At the r2SCAN level, tetragonal Co3 Ir1 Ni12 (No. 123) shows a states at Fermi level with spin-orbit coupling of 1.09 per eV per atom and a cohesive energy with spin-orbit coupling of 4.67 eV/atom.

At the HSE06 level, triclinic C$_{10}$H$_{12}$O$_{8}$ (No. 2) shows a computed band gap of 4.55 eV.

At the r2SCAN level, tetragonal Ag2 Lu1 (No. 139) shows an absorption of a small sphere in water (400 to 700 nm) of 19 μm²/μm³ and an absorption of a small sphere in water (700 to 1350 nm) of 8.1 μm²/μm³.

At the r2SCAN level, monoclinic Fe1 Mg1 Y3 (No. 12) (remark: With all its spins parallel, the crystal lies 24 meV per spin above this order in r2SCAN, which is far more than in the model. So its spins don't follow the model, and none of these values can be relied on) shows a mean spins within spheres (Fe) of 2.49 μB.